DFT results

DFT (PBEsol) run on CrSnTe3, sheet finished: VBM depth below vacuum = 4.8 eV
DFT (PBE) run on Ta2AgSb3 [P-4m2], neutral V_{Sb} defect (5-fold site), supercell of 24 atoms finished: density of states within about 0.4 eV of the Fermi energy = 0.594 states/eV per atom
HSE06 hybrid DFT run on Sc2Ge2S5 [P-3m1] finished: theoretical electronic band gap = 1.4 eV
DFT (PBEsol) run on MgVAsO6 [Cm] (remark: doubtful) finished: harmonic mean of the directional hole effective masses = 5.604 m_e
DFT (PBEsol) run on K2Au3, (100) film, about 7 Å thick, with Ag for the outermost Au finished: work function = 3.0 eV
PET-OMAD-S (machine-learned potential) run on Ta3CN2 [Amm2], (010) face, film thickness 4.6 Å finished: surface formation energy = 3.1 J m⁻²
MACE-MPA-0 (machine-learned potential) run on TiHf2GeO8 [Pmmm] finished: ΔH_f = -3.0 eV atom⁻¹
DFT (PBEsol) run on BiLi [P4/mmm], (110) face, film thickness 11.8 Å (remark: doubtful) finished: work function = 4.0 eV
WC run on AuCo [P4/mmm], (110) face, film thickness 9.8 Å finished: density of states within about 0.2 eV of the Fermi energy = 1.429 states/eV per atom, spin polarisation in the vicinity of the Fermi level = -79.12 %, highest spin moment of any atom = 1.909 μB
DFT (PBEsol) run on SrEuSi2Ge2 [Imm2] finished: spin polarisation in the vicinity of the Fermi level = 74.59 %, highest spin moment of any atom = 6.496 μB, excess enthalpy over a mechanical mixture of I-4m2 SrEuGe4 and I-4m2 SrEuSi4 = 16.43 meV per atom
DFT (PBE) run on ordered AlP0.75As0.25 [R3m] finished: cell parameter a = 3.936 Å, lattice constant c = 38.57 Å
PBEsol+D3(BJ) run on Zn2C [P4_2/mnm] finished: density of states within about 0.2 eV of the Fermi energy = 0.097 states/eV per atom
revPBE run on ordered Hf0.5Zr0.5C [P4/mmm], (110) face, film thickness 9.3 Å (remark: doubtful: it includes the strain energy of another functional's geometry) finished: surface formation energy = 1.5 J m⁻²
DFT (PBEsol) run on WTa [Cmm2], (010) face, film thickness 6.9 Å finished: density of states within about 0.2 eV of the Fermi energy = 0.935 states/eV per atom
PBE+D3(BJ) run on GaTe [R3m], sheet, 1 layer finished: EA = 3.8 eV
r2SCAN meta-GGA run on GaN, Sn_{Ga} defect, 1 of 18 replaced finished: theoretical largest gap near E_F = 1.967 eV, theoretical energy gap between occupied and unoccupied states = 0.000 eV [experiment: undoped GaN (P63mc): band gap 3.39 eV (bulk)]
DFT (PBEsol) run on ordered Al0.2Sc0.8N [I4/mmm] finished: cell parameter a = 3.127 Å, lattice constant c = 21.91 Å, density ρ = 4.292 g/cm^3, mean nearest-neighbour distance = 2.136 Å, mean nearest-neighbour (NN) distance of aluminum for a coordination number of 6 = 2.163 Å
DFT (PBEsol) run on CdPb3Te4 [R-3m], (11-20) face, film thickness 6.7 Å finished: surface formation energy = 0.4 J m⁻²
r2SCAN+rVV10 run on MoW2S3Se3 [Cm], sheet, layer count 1 (remark: doubtful) finished: VBM depth below vacuum = 5.8 eV
r2SCAN meta-GGA run on B2 CdSr, (110) face, film thickness 16.9 Å finished: density of states within about 0.2 eV of the Fermi energy = 0.831 states/eV per atom
DFT (PBEsol) run on CuAl [P-6m2], (11-20) face, film thickness 5.5 Å (remark: doubtful: the k-mesh, or the interpolation on it, may be too coarse) finished: surface formation energy = 1.3 J m⁻²
HSE06@PBE run on Zn3SSe2 [P3m1], (11-20) face, film thickness 4.0 Å finished: theoretical minimum direct band gap = 3.550 eV
MACE-MPA-0+D3(BJ) (machine-learned potential) run on ordered In0.625Ga0.125Al0.25P0.75Sb0.25 [Pm] finished: volume per atom = 25 A^3/atom
DFT (PBEsol) run on ordered YSc0.5Ga0.5N2 [R3m], Sr_{Y} defect (site 2 of 2), 1 of 8 replaced finished: cell parameter a = 3.301 Å, lattice constant c = 31.61 Å, average distance from the dopant site to its 6 nearest neighbors = 2.480 Å, ΔV/V (per-atom volumes) = 1.374 %
r2SCAN meta-GGA run on ST12 Ge finished: theoretical electronic band gap = 0.7 eV
PET-OMAD-S (machine-learned potential) run on TaAsP [C2/m] finished: ΔH_f = -0.6 eV atom⁻¹
DFT-LDA run on PbBr2 [Pnma], sheet, layer count 2 finished: m_e* = 0.31 m_e
DFT (PBEsol) run on ordered Sn0.5Si0.5C [P3m1], neutral V_{Si} defect, pure-element reservoirs, 36-atom supercell finished: energy of formation = 7.3 eV
DFT (PBEsol) run on AgSbS3 [C2/m] finished: m_e* = 0.15 m_e
PBE+D4 run on AlSb, neutral Al_{Sb} defect, supercell of 32 atoms (remark: doubtful) finished: net spin magnetization integrated over the cell = 0.000 μB
HSE06 hybrid DFT run on thortveitite (Sc2Si2O7) [C2/m] finished: theoretical electronic band gap = 6.3 eV
DFT (PBE) run on CeAg2As2 [P-3m1], (11-20) face, film thickness 4.4 Å finished: EA = 4.0 eV